Calculated properties

Within PBEsol+DMFT, ScCu7O12 (Im-3) is found to have a largest paramagnetic-state d-shell local moment at long times of 0.157 μ_B, a largest instantaneous d-shell moment m_inst of 0.994 μ_B and a quasiparticle mass enhancement of 1.357.